Within rVV10, a substitutional antimony impurity at the sulfur site (Sb$_{\mathrm{S}}$) (site 2 of 7) in monoclinic Nb$_{2}$Mo$_{2}$S$_{7}$Se (Pm, No. 6) (1 of 14 replaced) is found to have a near-Fermi-level density of states (DOS, window half-width ≈ 0.4 eV) of 0.541 states/eV per atom.
fluorite-type CoSi$_{2}$ was studied in r2SCAN, where its near-Fermi-level density of states (DOS, window half-width ≈ 0.4 eV) equals 0.339 states/eV per atom.
tetragonal Ti$_{5}$Pd$_{3}$ (P4/mmm, No. 123) was studied in LDA, where its near-Fermi-level density of states (DOS, window half-width ≈ 0.4 eV) equals 0.973 states/eV per atom.
hP16-WB$_{3}$ (P6$_{3}$/mmc, No. 194) was studied in PBEsol, where its near-Fermi-level density of states (DOS, window half-width ≈ 0.4 eV) equals 0.090 states/eV per atom.